CCSD(T)//ωB97X-D3(BJ) run on the gas-phase ligand exchange CrO2Cl2 + Si2H6 → CrH(O)2Cl + SiH3SiH2Cl (remark: not checked against measurements; a species has a lower, rearranged form) finished: reaction enthalpy at 298 K = -0.6 kJ/mol
DD-PBE0 run on oxygen interstitial (O_i) in amorphous In-Ga oxide with In:Ga = 2:1, at a site where it rests at charge 0 as a peroxide ion, with O bonded to Ga at 2.14 Å, In at 2.24 Å, In at 2.44 Å, and O bonded to Ga at 2.05 Å, In at 2.23 Å, In at 2.40 Å, In at 2.63 Å (remark: a learned potential made the glass; not checked against measurements, and a related check on crystals missed; a single hole may be bound too weakly; one site in one model) finished: effective correlation energy U = -0.58 eV
LC-ωPBE-D3(BJ)/SMD//B3LYP-D4 run on the aqueous cleavage of the Si-N bond of Si(OH)3-NH2 (a cluster model of silicon nitride) by water (helped by ethylenediamine), 3 further explicit waters, etchant at 1 mol/L, associative path (remark: this method missed its lab check) finished: Gibbs energy of the reactant complex relative to the separated reactants (25 °C) = 3.6 kJ/mol, Gibbs energy of the first transition state relative to the separated reactants (Si-O forms and H transfer, 25 °C) = 41.5 kJ/mol, Gibbs energy of the first intermediate relative to the separated reactants (adduct, 25 °C) = 3.7 kJ/mol, Gibbs energy of the second intermediate relative to the separated reactants (adduct, 25 °C) = -13.6 kJ/mol, Gibbs energy of the third transition state relative to the separated reactants (Si-N breaks, 25 °C) = 6.0 kJ/mol, Gibbs energy of the product complex relative to the separated reactants (25 °C) = -39.2 kJ/mol
PBEsol ΔSCF on r2SCAN+rVV10 geometries run on hydroxylated α-cristobalite SiO2(101) (single silanols, 4.9 OH/nm²), surface O atom (bonded to H and Si, and to Al of the adsorbate; donating an H bond to O; level with the adsorbate-free surface's top heavy atom) beside intact adsorbed AlF3, coverage 0.61 per nm² (remark: its lab check passed, but had no case like this) finished: core-level O 1s binding energy (from the vacuum level of the adsorbate-free surface, calibrated to one measured line) = 540.32 eV, core-level O 1s binding-energy shift (relative to the substrate's own line) = 2.37 eV
r2SCAN + Boltzmann transport with a constant mean free path run on Ir2BaB2 (I4/mmm, #139), r2SCAN structure (remark: this method missed its lab check; the bands' parts of the mean Hall coefficient nearly cancel, so unequal scattering could change even its sign) finished: apparent carrier density from the size of the mean Hall coefficient at 295 K = 3.86 ×10²² cm⁻³, Hall mobility at 295 K per nm of mean free path = 0.593 cm²/(V s)
harmonic transition-state theory on optB88-vdW//rev-vdW-DF2 run on N2H4* dissociation into NH2NH* + H* on the Rh(111) surface at an acac coverage of 1.3 nm⁻², 1.57 nm² cell, acac: acetylacetonate (remark: the same calculation in rev-vdW-DF2 missed its lab check on clean surfaces' barriers) finished: log10 of the forward rate constant in s⁻¹ (200 °C) = 4.7, log10 of the forward rate constant in s⁻¹ (300 °C) = 6.2, log10 of the forward rate constant in s⁻¹ (400 °C) = 7.2, log10 of the backward rate constant in s⁻¹ (300 °C, per site at unit coverages) = 3.7
r2SCAN+rVV10 run on P42/nmc tetragonal Hf0.5Zr0.5O2, La on 12.5% of cation sites, compensating O vacancies on 3.12% of O sites, clamped to the polar phase's (001) plane at +2% biaxial strain, in its own lowest orientation, one quasi-random Hf14Zr14La4O62 cell (remark: the tetragonal cell is distorted, and is tetragonal only on average) finished: mean Bader charge of La = 2.16 e, mean Bader charge of Hf = 2.73 e, mean Bader charge of Zr = 2.68 e, mean Bader charge of O = -1.36 e
r2SCAN+rVV10 run on initially bare rutile TiO2(110), after replacing 0.9 O per nm² by 2 F each, 1.15 nm² cell (remark: a rebuilt layer, which a real surface needn't reach; from a provisional projection; sensitive to the slab's thickness) finished: mean F-Ti ICOHP (added F bonded to 2 Ti) = -3.21 eV, mean F-Ti bond order ICOBI (added F bonded to 2 Ti) = 0.38